Relaxed structures from a DFT study of interstitial Si near the interface of SiO2 on Si(001) (model 3)

They can include metastable forms and reference structures, such as a clean host or a free molecule. Learned potentials proposed many of the starting structures, and made any amorphous part.

A periodic cell (H6O69Si134, charge +2), relaxed in HSE06:
209
Lattice="10.8886 0 0 0 10.8886 0 0.5359 0.1607 30.0152" pbc="T T T"
O 2.813 8.19 0.168
O 8.329 2.697 0.259
Si 4.404 4.11 0.609
Si 1.663 7.093 0.591
Si 3.936 9.307 0.615
Si 1.286 1.27 0.705
Si 9.15 9.098 0.739
Si 7.253 1.557 0.757
Si 9.439 3.768 0.827
Si 7.462 7.372 0.771
Si 2.831 5.416 1.835
Si 5.576 8.198 1.928
Si 2.831 0.025 1.962
Si 5.683 2.771 2.033
Si 8.322 5.506 1.962
Si 0.092 8.196 1.96
Si 8.3 10.837 2.09
Si 0.054 2.61 2.171
Si 4.248 1.374 3.299
Si 1.486 4.103 3.296
Si 4.228 6.755 3.254
Si 1.478 9.539 3.33
Si 6.978 4.161 3.389
Si 9.726 6.767 3.356
Si 6.822 9.568 3.385
Si 9.613 1.279 3.506
Si 2.918 2.793 4.622
Si 2.864 8.138 4.629
Si 8.222 8.104 4.617
Si 0.168 5.428 4.736
Si 5.559 5.465 4.715
Si 5.53 0.039 4.761
Si 8.283 2.743 4.753
Si 0.147 10.841 4.761
Si 1.563 1.435 6.024
Si 9.566 9.433 6.044
Si 6.899 1.408 6.099
Si 4.221 4.106 6.089
Si 9.665 4.084 6.087
Si 1.539 6.801 6.058
Si 6.917 6.808 6.093
Si 4.184 9.498 6.05
Si 8.297 5.441 7.434
Si 0.134 8.105 7.439
Si 5.559 8.182 7.442
Si 2.876 10.877 7.445
Si 5.559 2.749 7.463
Si 0.135 2.755 7.471
Si 2.863 5.454 7.457
Si 8.238 10.901 7.457
Si 11.012 10.878 7.461
Si 4.202 1.385 8.809
Si 1.518 4.086 8.835
Si 6.93 4.107 8.82
Si 4.238 6.799 8.832
Si 9.652 6.778 8.818
Si 6.899 9.533 8.835
Si 9.592 1.413 8.901
Si 1.535 9.454 8.88
Si 8.278 8.145 10.14
Si 2.874 2.731 10.193
Si 11.021 5.423 10.171
Si 5.597 5.451 10.197
Si 5.54 10.928 10.17
Si 11.016 10.871 10.243
Si 8.221 2.791 10.268
Si 2.907 8.111 10.256
Si 9.602 9.476 11.523
Si 1.529 1.367 11.55
Si 6.849 1.39 11.583
Si 4.245 4.089 11.559
Si 9.676 4.105 11.58
Si 1.488 6.749 11.557
Si 6.956 6.81 11.556
Si 4.202 9.593 11.56
Si 5.581 8.216 12.842
Si 8.201 10.84 12.829
Si 11.048 2.708 12.881
Si 2.907 5.439 12.919
Si 8.313 5.46 12.948
Si 10.954 8.084 12.856
Si 5.549 2.776 13.017
Si 2.848 10.919 12.975
Si 9.587 1.312 14.078
Si 1.427 9.433 14.149
Si 1.557 4.047 14.247
Si 4.276 6.887 14.224
Si 6.883 9.518 14.279
Si 4.194 1.407 14.405
Si 6.96 4.162 14.365
Si 9.652 6.794 14.356
Si 10.872 10.752 15.398
Si 8.374 2.676 15.537
Si 2.814 8.172 15.534
Si 11.097 5.387 15.596
Si 5.76 5.763 15.671
Si 8.248 8.188 15.666
Si 5.576 10.898 15.689
Si 3.033 2.967 15.78
O 1.045 0.897 16.09
Si 10.104 3.647 16.786
Si 7.259 1.154 16.933
Si 4.209 4.626 16.881
Si 1.781 6.561 16.901
Si 3.998 9.63 16.902
Si 9.393 9.756 16.918
Si 0.808 2.003 17.255
O 2.324 2.597 17.256
Si 6.902 7.128 17.281
O 3.003 5.606 17.417
O 8.339 10.91 17.422
H 3.077 10.573 17.59
O 5.014 4.01 18.141
H 9.681 4.048 18.137
O 6.74 2.008 18.211
O 1.054 7.208 18.193
O 9.987 8.988 18.227
Si 5.366 8.54 18.408
O 11.169 1.208 18.55
Si 6.302 3.406 18.898
O 7.546 4.453 18.903
O 9.548 6.441 18.948
Si 10.608 7.676 18.964
Si 7.982 6.01 19.152
O 5.972 9.825 19.24
O 4.763 7.514 19.535
Si 10.911 1.229 20.149
O 5.83 3.115 20.391
O 11.04 8.127 20.446
O 9.326 1.169 20.515
O 0.669 2.598 20.665
O 7.717 6.302 20.731
Si 5.648 10.396 20.734
O 0.699 10.766 20.742
O 4.665 0.782 20.765
O 3.25 2.946 21.027
Si 4.559 7.66 21.147
Si 4.709 2.328 21.245
O 1.589 4.952 21.415
Si 10.937 9.434 21.398
O 7.042 10.87 21.364
O 3.039 7.246 21.483
O 4.915 9.193 21.54
Si 8.595 0.237 21.635
Si 1.775 3.334 21.575
O 9.358 9.702 21.646
O 5.525 6.683 21.981
Si 7.011 6.097 22.185
Si 2.329 6.063 22.326
O 6.97 4.542 22.645
O 5.214 2.501 22.772
O 0.79 9.16 22.793
O 8.739 0.943 23.069
O 1.503 2.806 23.071
O 3.474 5.243 23.122
O 1.35 6.693 23.436
O 7.727 6.941 23.365
Si 6.198 3.482 23.606
H 1.951 3.214 23.814
Si 0.669 8.056 23.96
O 10.028 7.732 24.268
Si 8.085 1.197 24.51
O 7.207 2.552 24.454
O 5.326 4.331 24.673
Si 3.917 5.104 24.654
Si 8.591 7.207 24.703
O 7.179 10.797 24.939
O 2.739 4.201 25.319
O 4.053 6.55 25.344
O 1.355 8.611 25.296
O 9.309 1.426 25.542
O 8.732 5.81 25.532
O 7.954 8.354 25.664
O 5.439 8.812 25.732
Si 6.883 9.539 25.917
H 2.829 10.595 25.862
O 0.756 2.675 26.172
Si 4.541 7.647 26.424
Si 2.149 9.428 26.433
Si 10.153 2.225 26.646
Si 2.033 3.554 26.611
O 9.363 3.601 27.007
Si 8.97 5.178 26.995
O 3.25 8.391 27.061
O 3.12 2.611 27.345
O 5.304 4.138 27.435
O 6.923 10.158 27.43
O 5.393 6.823 27.547
O 1.629 4.758 27.604
O 1.111 9.949 27.572
O 10.178 6.011 27.721
O 5.379 1.439 27.76
O 7.608 5.359 27.844
O 10.355 1.181 27.884
Si 4.57 2.811 28.009
Si 6.025 5.439 28.093
Si 6.157 0.215 28.483
Si 0.58 5.512 28.555
Si 11.028 10.76 28.564
O 9.925 9.735 29.193
O 1.378 6.709 29.301
O 5.104 10.192 29.319
H 7.717 7.283 29.359
O 7.216 0.898 29.496
O 4.406 3.107 29.604
O 10.933 4.451 29.649
H 2.374 2.374 29.75
O 5.768 5.354 29.709
O 0.942 0.33 29.899

A periodic cell (H6O69Si134, charge +2), relaxed in HSE06:
209
Lattice="10.8886 0 0 0 10.8886 0 0.5359 0.1607 30.0152" pbc="T T T"
O 2.822 8.187 0.174
O 8.321 2.709 0.266
Si 4.408 4.115 0.608
Si 1.665 7.094 0.594
Si 3.939 9.312 0.621
Si 1.287 1.272 0.698
Si 9.148 9.098 0.731
Si 7.251 1.561 0.76
Si 9.44 3.774 0.83
Si 7.462 7.376 0.77
Si 2.833 5.412 1.836
Si 5.585 8.207 1.937
Si 2.828 0.026 1.961
Si 5.675 2.773 2.037
Si 8.327 5.517 1.968
Si 0.094 8.203 1.954
Si 8.305 10.84 2.082
Si 0.055 2.612 2.163
Si 4.224 6.765 3.247
Si 4.226 1.391 3.305
Si 1.503 4.083 3.299
Si 1.45 9.566 3.33
Si 6.985 4.161 3.384
Si 9.723 6.786 3.363
Si 6.843 9.568 3.393
Si 9.638 1.258 3.499
Si 2.841 8.144 4.608
Si 5.542 0.06 4.737
Si 2.857 2.734 4.675
Si 8.289 2.724 4.73
Si 0.188 5.438 4.709
Si 5.543 5.451 4.699
Si 8.301 8.185 4.664
Si 0.15 10.847 4.803
Si 9.752 4.011 6.032
Si 6.932 6.823 6.02
Si 4.114 9.581 5.995
Si 1.507 1.375 6.074
Si 6.92 1.394 6.1
Si 4.204 4.088 6.061
Si 1.526 6.815 6.056
Si 9.637 9.501 6.098
Si 5.549 2.739 7.434
Si 2.854 5.442 7.428
Si 8.361 5.384 7.367
Si 0.141 8.157 7.415
Si 5.505 8.246 7.379
Si 2.825 10.898 7.439
Si 8.301 10.908 7.432
Si 0.158 2.698 7.466
Si 4.197 1.374 8.783
Si 9.654 1.36 8.831
Si 6.945 4.047 8.813
Si 1.508 4.079 8.809
Si 4.17 6.82 8.825
Si 6.925 6.797 8.775
Si 9.715 6.784 8.798
Si 1.47 9.526 8.799
Si 6.912 9.597 8.813
Si 5.528 0.057 10.173
Si 2.858 2.713 10.164
Si 8.306 2.72 10.213
Si 11.038 5.407 10.176
Si 2.825 8.204 10.194
Si 8.355 8.219 10.192
Si 11.031 10.891 10.173
Si 5.531 5.391 10.252
Si 1.517 1.353 11.531
Si 1.5 6.772 11.529
Si 4.181 9.596 11.535
Si 6.873 1.401 11.557
Si 4.184 4.025 11.616
Si 9.681 4.084 11.561
Si 6.963 6.816 11.586
Si 9.685 9.555 11.572
Si 5.561 8.236 12.833
Si 8.201 10.857 12.836
Si 11.059 2.705 12.874
Si 8.334 5.437 12.945
Si 2.889 5.46 12.923
Si 10.976 8.079 12.864
Si 5.571 2.755 13.024
Si 2.847 10.927 12.964
Si 9.596 1.321 14.084
Si 1.55 4.051 14.247
Si 4.282 6.886 14.222
Si 1.44 9.439 14.153
Si 6.886 9.52 14.272
Si 4.196 1.399 14.405
Si 6.962 4.164 14.367
Si 9.656 6.797 14.351
Si 10.879 10.755 15.399
Si 8.38 2.682 15.542
Si 2.823 8.175 15.535
Si 11.095 5.39 15.599
Si 5.766 5.768 15.671
Si 8.25 8.19 15.659
Si 5.579 10.895 15.689
Si 3.038 2.971 15.773
O 1.052 0.901 16.09
Si 10.109 3.651 16.793
Si 7.262 1.155 16.931
Si 4.212 4.628 16.877
Si 1.784 6.564 16.899
Si 4.005 9.629 16.906
Si 9.399 9.758 16.914
O 2.33 2.603 17.249
Si 0.816 2.006 17.255
Si 6.91 7.131 17.281
O 3.005 5.606 17.412
O 8.343 10.911 17.416
H 3.082 10.573 17.59
O 5.02 4.011 18.135
H 9.69 4.048 18.146
O 6.742 2.009 18.208
O 1.058 7.214 18.19
O 9.985 8.984 18.221
Si 5.374 8.542 18.411
O 11.176 1.211 18.549
Si 6.305 3.407 18.896
O 7.551 4.454 18.897
O 9.554 6.44 18.947
Si 10.611 7.678 18.964
Si 7.989 6.01 19.154
O 5.978 9.829 19.238
O 4.772 7.515 19.535
Si 10.917 1.234 20.149
O 5.832 3.119 20.387
O 11.044 8.134 20.443
O 9.332 1.174 20.514
O 0.674 2.605 20.66
O 7.72 6.302 20.73
Si 5.654 10.4 20.734
O 0.705 10.771 20.741
O 4.67 0.786 20.76
O 3.253 2.949 21.024
Si 4.565 7.662 21.148
Si 4.713 2.331 21.244
O 1.594 4.958 21.409
Si 10.942 9.439 21.398
O 7.047 10.875 21.36
O 3.043 7.25 21.479
O 4.921 9.197 21.536
Si 8.6 0.243 21.635
Si 1.779 3.34 21.573
O 9.363 9.708 21.643
O 5.531 6.685 21.98
Si 7.016 6.099 22.187
Si 2.333 6.068 22.324
O 6.973 4.544 22.644
O 5.218 2.504 22.77
O 0.796 9.164 22.791
O 8.742 0.949 23.068
O 1.504 2.811 23.067
O 3.476 5.247 23.119
O 1.351 6.697 23.43
O 7.733 6.945 23.362
Si 6.201 3.485 23.607
H 1.948 3.216 23.815
Si 0.673 8.06 23.96
O 10.03 7.74 24.264
Si 8.088 1.2 24.512
O 7.208 2.554 24.453
O 5.326 4.334 24.67
Si 3.918 5.108 24.653
Si 8.595 7.211 24.703
O 7.184 10.799 24.936
O 2.737 4.206 25.314
O 4.055 6.556 25.338
O 1.362 8.613 25.293
O 9.313 1.429 25.54
O 8.738 5.813 25.526
O 7.957 8.357 25.663
O 5.443 8.815 25.731
Si 6.886 9.543 25.919
H 2.835 10.597 25.86
O 0.76 2.677 26.168
Si 4.544 7.649 26.423
Si 2.154 9.432 26.433
Si 10.157 2.228 26.645
Si 2.035 3.557 26.609
O 9.368 3.606 27.002
Si 8.977 5.183 26.992
O 3.253 8.393 27.06
O 3.125 2.615 27.338
O 5.312 4.136 27.431
O 6.926 10.163 27.429
O 5.396 6.822 27.542
O 1.631 4.759 27.602
O 1.112 9.953 27.567
O 10.185 6.019 27.711
O 5.376 1.436 27.758
O 7.613 5.364 27.838
O 10.357 1.184 27.882
Si 4.574 2.812 28.008
Si 6.03 5.439 28.09
Si 6.159 0.218 28.485
Si 0.583 5.517 28.553
Si 11.029 10.761 28.563
O 9.923 9.734 29.183
O 1.387 6.71 29.298
O 5.112 10.188 29.321
H 7.705 7.278 29.362
O 7.215 0.911 29.492
O 4.408 3.112 29.6
O 10.923 4.461 29.643
H 2.372 2.368 29.733
O 5.774 5.354 29.705
O 0.941 0.329 29.897

A periodic cell (H6O69Si134, charge +1, net moment 1 μB), relaxed in HSE06:
209
Lattice="10.8886 0 0 0 10.8886 0 0.5359 0.1607 30.0152" pbc="T T T"
O 2.831 8.184 0.171
O 8.328 2.707 0.262
Si 4.411 4.114 0.624
Si 1.675 7.093 0.606
Si 3.946 9.309 0.631
Si 1.295 1.274 0.711
Si 9.156 9.101 0.744
Si 7.261 1.56 0.768
Si 9.445 3.773 0.837
Si 7.469 7.378 0.779
Si 2.838 5.413 1.852
Si 5.592 8.208 1.946
Si 2.835 0.023 1.969
Si 5.681 2.763 2.041
Si 8.334 5.517 1.972
Si 0.101 8.201 1.96
Si 8.316 10.846 2.094
Si 0.061 2.615 2.172
Si 4.234 1.383 3.315
Si 1.503 4.086 3.317
Si 4.236 6.763 3.26
Si 1.459 9.562 3.336
Si 6.99 4.154 3.382
Si 9.729 6.787 3.37
Si 6.856 9.568 3.4
Si 9.646 1.268 3.516
Si 2.851 8.147 4.617
Si 5.543 0.043 4.747
Si 2.869 2.735 4.682
Si 8.307 2.746 4.746
Si 0.176 5.433 4.728
Si 5.566 5.452 4.703
Si 8.292 8.167 4.672
Si 0.162 10.848 4.808
Si 6.954 6.795 6.044
Si 4.164 9.526 6.024
Si 1.52 1.377 6.081
Si 6.919 1.406 6.083
Si 4.216 4.093 6.067
Si 9.696 4.08 6.09
Si 1.532 6.811 6.057
Si 9.648 9.488 6.087
Si 5.491 8.098 7.341
Si 0.145 2.707 7.445
Si 5.582 2.762 7.439
Si 2.857 5.442 7.439
Si 8.318 5.449 7.42
Si 0.152 8.153 7.419
Si 2.86 10.89 7.429
Si 8.289 10.897 7.4
Si 6.837 9.486 8.658
Si 9.644 1.348 8.833
Si 4.207 1.405 8.764
Si 1.502 4.072 8.794
Si 6.95 4.116 8.796
Si 4.204 6.797 8.823
Si 9.704 6.79 8.778
Si 1.501 9.523 8.78
Si 11.039 5.424 10.145
Si 8.283 8.134 10.114
Si 5.516 10.923 10.148
Si 2.876 2.741 10.156
Si 8.287 2.772 10.19
Si 5.605 5.462 10.167
Si 2.847 8.186 10.165
Si 11.066 10.874 10.168
Si 8.016 10.659 10.434
Si 1.539 1.365 11.512
Si 4.235 4.111 11.525
Si 9.686 4.107 11.545
Si 1.53 6.75 11.508
Si 6.959 6.818 11.543
Si 9.768 9.43 11.549
Si 4.186 9.581 11.533
Si 6.812 1.53 11.611
Si 11.066 2.716 12.839
Si 5.574 8.218 12.813
Si 2.912 5.445 12.898
Si 8.322 5.456 12.918
Si 11.034 7.995 12.897
Si 8.186 10.812 12.86
Si 2.853 10.93 12.946
Si 5.482 2.858 13.061
Si 9.603 1.329 14.045
Si 1.446 9.443 14.141
Si 1.558 4.051 14.224
Si 4.277 6.891 14.208
Si 6.85 9.496 14.284
Si 4.176 1.406 14.406
Si 6.967 4.192 14.364
Si 9.646 6.769 14.358
Si 10.868 10.75 15.375
Si 8.37 2.676 15.51
Si 2.82 8.174 15.529
Si 11.099 5.375 15.591
Si 5.756 5.777 15.67
Si 8.245 8.182 15.655
Si 5.569 10.905 15.687
Si 3.023 2.972 15.77
O 1.035 0.889 16.089
Si 10.096 3.638 16.772
Si 7.261 1.158 16.915
Si 4.207 4.627 16.87
Si 1.781 6.559 16.89
Si 3.996 9.633 16.902
Si 9.39 9.757 16.896
Si 0.799 2.001 17.245
O 2.311 2.602 17.247
Si 6.9 7.136 17.28
O 3.003 5.607 17.416
O 8.341 10.914 17.408
H 3.073 10.568 17.599
O 5.012 4.008 18.134
H 9.663 4.034 18.122
O 6.751 2.015 18.197
O 1.054 7.208 18.184
O 9.987 8.991 18.208
Si 5.37 8.549 18.406
O 11.171 1.214 18.552
Si 6.303 3.409 18.885
O 7.544 4.461 18.901
O 9.547 6.445 18.942
Si 10.607 7.681 18.948
Si 7.98 6.019 19.147
O 5.978 9.83 19.245
O 4.768 7.523 19.537
Si 10.914 1.236 20.148
O 5.835 3.112 20.379
O 11.039 8.135 20.431
O 9.329 1.178 20.518
O 0.673 2.603 20.67
O 7.722 6.306 20.73
Si 5.652 10.401 20.736
O 0.7 10.772 20.741
O 4.665 0.785 20.764
O 3.254 2.952 21.019
Si 4.566 7.666 21.148
Si 4.714 2.333 21.238
O 1.595 4.957 21.416
Si 10.936 9.436 21.389
O 7.043 10.882 21.367
O 3.045 7.251 21.485
O 4.92 9.199 21.544
Si 8.598 0.243 21.636
Si 1.783 3.339 21.575
O 9.357 9.705 21.636
O 5.533 6.689 21.981
Si 7.019 6.102 22.185
Si 2.336 6.068 22.329
O 6.973 4.546 22.642
O 5.217 2.507 22.764
O 0.791 9.16 22.782
O 8.748 0.942 23.071
O 1.519 2.808 23.071
O 3.48 5.248 23.122
O 1.352 6.698 23.434
O 7.737 6.944 23.364
Si 6.202 3.485 23.604
H 1.951 3.223 23.821
Si 0.674 8.064 23.959
O 10.032 7.743 24.266
O 7.211 2.552 24.444
Si 8.091 1.198 24.515
O 5.327 4.331 24.669
Si 3.92 5.107 24.658
Si 8.598 7.212 24.708
O 7.185 10.799 24.937
O 2.737 4.205 25.313
O 4.06 6.555 25.34
O 1.369 8.626 25.284
O 9.316 1.434 25.539
O 8.743 5.816 25.529
O 7.959 8.361 25.662
O 5.445 8.812 25.733
Si 6.886 9.545 25.926
H 2.843 10.598 25.867
O 0.764 2.677 26.169
Si 4.548 7.647 26.429
Si 2.156 9.435 26.437
Si 2.039 3.558 26.616
Si 10.161 2.229 26.65
O 9.37 3.607 26.996
Si 8.983 5.185 26.999
O 3.252 8.39 27.056
O 3.135 2.617 27.333
O 5.319 4.137 27.43
O 6.927 10.167 27.43
O 5.4 6.82 27.543
O 1.635 4.763 27.6
O 1.108 9.955 27.56
O 10.195 6.02 27.709
O 5.38 1.437 27.763
O 7.617 5.366 27.835
O 10.359 1.181 27.879
Si 4.58 2.814 28.017
Si 6.035 5.438 28.102
Si 6.162 0.219 28.497
Si 0.59 5.517 28.564
Si 11.032 10.761 28.571
O 9.93 9.735 29.188
O 1.396 6.707 29.302
O 5.115 10.185 29.321
H 7.717 7.292 29.366
O 7.227 0.91 29.491
O 4.408 3.121 29.601
O 10.923 4.451 29.635
H 2.377 2.368 29.741
O 5.779 5.351 29.709
O 0.955 0.335 29.89

A periodic cell (H6O69Si134, charge +1, net moment 1 μB), relaxed in HSE06:
209
Lattice="10.8886 0 0 0 10.8886 0 0.5359 0.1607 30.0152" pbc="T T T"
O 2.825 8.188 0.172
O 8.326 2.707 0.267
Si 4.413 4.117 0.615
Si 1.669 7.095 0.602
Si 3.941 9.312 0.631
Si 1.292 1.272 0.706
Si 9.149 9.095 0.735
Si 7.255 1.561 0.768
Si 9.443 3.773 0.84
Si 7.463 7.374 0.777
Si 2.837 5.412 1.841
Si 5.588 8.208 1.945
Si 2.829 0.025 1.97
Si 5.679 2.774 2.042
Si 8.331 5.517 1.977
Si 0.093 8.201 1.959
Si 8.307 10.836 2.087
Si 0.058 2.61 2.17
Si 4.229 1.394 3.31
Si 1.51 4.082 3.303
Si 4.228 6.764 3.252
Si 1.446 9.564 3.335
Si 6.988 4.162 3.39
Si 9.724 6.787 3.374
Si 6.847 9.566 3.405
Si 9.641 1.251 3.502
Si 2.837 8.142 4.607
Si 5.545 0.065 4.74
Si 2.863 2.736 4.686
Si 8.292 2.717 4.729
Si 0.196 5.437 4.712
Si 5.544 5.451 4.703
Si 8.302 8.182 4.684
Si 0.148 10.842 4.814
Si 9.77 3.99 6.023
Si 6.92 6.809 6.035
Si 4.096 9.595 5.984
Si 1.509 1.373 6.081
Si 6.926 1.394 6.108
Si 4.212 4.093 6.072
Si 1.528 6.817 6.064
Si 9.64 9.5 6.121
Si 5.557 2.743 7.44
Si 2.86 5.445 7.432
Si 8.437 5.374 7.368
Si 0.149 8.151 7.432
Si 5.498 8.327 7.379
Si 2.825 10.903 7.447
Si 8.299 10.914 7.448
Si 0.167 2.693 7.473
Si 6.666 6.551 8.504
Si 4.204 1.375 8.787
Si 9.664 1.356 8.84
Si 1.512 4.081 8.812
Si 6.946 4.054 8.809
Si 4.18 6.816 8.821
Si 9.715 6.776 8.799
Si 1.471 9.532 8.807
Si 6.91 9.597 8.817
Si 8.266 8.128 10.105
Si 5.544 0.067 10.172
Si 2.849 2.7 10.164
Si 8.319 2.723 10.216
Si 11.05 5.42 10.173
Si 2.833 8.214 10.197
Si 11.008 10.863 10.188
Si 5.54 5.389 10.315
Si 1.504 1.337 11.526
Si 1.507 6.777 11.533
Si 9.614 9.48 11.499
Si 4.198 9.6 11.536
Si 6.882 1.403 11.563
Si 4.17 4.008 11.617
Si 9.689 4.097 11.56
Si 6.963 6.811 11.587
Si 10.959 8.089 12.839
Si 5.572 8.231 12.836
Si 8.216 10.836 12.813
Si 11.058 2.704 12.867
Si 8.334 5.446 12.947
Si 2.892 5.46 12.924
Si 5.573 2.753 13.024
Si 2.849 10.923 12.959
Si 9.596 1.311 14.069
Si 1.431 9.434 14.137
Si 1.549 4.05 14.242
Si 4.283 6.89 14.221
Si 9.666 6.797 14.345
Si 6.888 9.528 14.267
Si 4.197 1.397 14.402
Si 6.968 4.163 14.362
Si 10.879 10.752 15.389
Si 8.379 2.67 15.53
Si 2.813 8.172 15.528
Si 11.097 5.389 15.597
Si 8.252 8.189 15.649
Si 5.767 5.764 15.666
Si 5.58 10.894 15.69
Si 3.039 2.972 15.766
O 1.055 0.886 16.098
Si 10.105 3.645 16.781
Si 7.265 1.151 16.928
Si 4.214 4.627 16.871
Si 1.787 6.558 16.896
Si 4.002 9.623 16.898
Si 9.398 9.755 16.903
Si 0.814 2.006 17.244
O 2.329 2.603 17.246
Si 6.911 7.131 17.272
O 3.011 5.606 17.418
O 8.345 10.906 17.422
H 3.088 10.562 17.602
O 5.018 4.004 18.134
H 9.688 4.033 18.139
O 6.752 2.005 18.213
O 1.063 7.205 18.195
O 9.99 8.985 18.217
Si 5.374 8.537 18.4
O 11.181 1.222 18.553
Si 6.307 3.405 18.889
O 7.549 4.456 18.902
O 9.554 6.439 18.951
Si 10.613 7.676 18.954
Si 7.985 6.014 19.143
O 5.978 9.822 19.239
O 4.775 7.513 19.537
Si 10.915 1.236 20.145
O 5.834 3.118 20.384
O 11.043 8.131 20.439
O 9.33 1.175 20.513
O 0.669 2.602 20.678
O 7.719 6.305 20.727
Si 5.653 10.397 20.728
O 0.701 10.771 20.739
O 4.669 0.784 20.761
O 3.253 2.948 21.027
Si 4.569 7.663 21.145
Si 4.715 2.331 21.238
O 1.595 4.956 21.415
Si 10.938 9.436 21.389
O 7.045 10.875 21.362
O 3.047 7.25 21.482
O 4.92 9.198 21.539
Si 8.598 0.241 21.63
Si 1.781 3.338 21.578
O 9.36 9.705 21.64
O 5.533 6.69 21.986
Si 7.019 6.102 22.181
Si 2.335 6.069 22.324
O 6.975 4.547 22.643
O 5.22 2.504 22.766
O 0.794 9.164 22.784
O 8.743 0.943 23.066
O 1.515 2.815 23.077
O 3.477 5.247 23.121
O 1.352 6.699 23.43
O 7.74 6.944 23.36
Si 6.202 3.485 23.602
H 1.957 3.23 23.821
Si 0.676 8.065 23.956
O 10.035 7.746 24.269
O 7.211 2.554 24.447
Si 8.091 1.2 24.509
O 5.328 4.332 24.668
Si 3.921 5.108 24.655
Si 8.599 7.212 24.703
O 7.187 10.8 24.939
O 2.739 4.21 25.318
O 4.06 6.558 25.336
O 1.371 8.623 25.284
O 9.319 1.433 25.533
O 8.745 5.815 25.524
O 7.958 8.358 25.661
O 5.445 8.816 25.732
Si 6.888 9.545 25.924
H 2.843 10.599 25.868
O 0.765 2.677 26.169
Si 4.548 7.648 26.425
Si 2.157 9.433 26.435
Si 10.161 2.228 26.645
Si 2.039 3.557 26.615
O 9.371 3.606 26.995
Si 8.984 5.184 26.992
O 3.254 8.39 27.057
O 3.133 2.615 27.334
O 5.318 4.135 27.427
O 6.928 10.165 27.431
O 5.401 6.82 27.538
O 1.634 4.758 27.607
O 1.109 9.953 27.561
O 10.194 6.018 27.707
O 5.378 1.435 27.759
O 7.617 5.364 27.83
O 10.358 1.179 27.876
Si 4.58 2.813 28.012
Si 6.035 5.437 28.093
Si 6.161 0.218 28.494
Si 0.587 5.517 28.562
Si 11.03 10.759 28.567
O 9.927 9.732 29.183
O 1.392 6.71 29.299
O 5.114 10.187 29.324
H 7.707 7.277 29.367
O 7.221 0.916 29.491
O 4.412 3.118 29.599
O 10.919 4.458 29.641
H 2.378 2.365 29.738
O 5.78 5.353 29.702
O 0.95 0.333 29.889
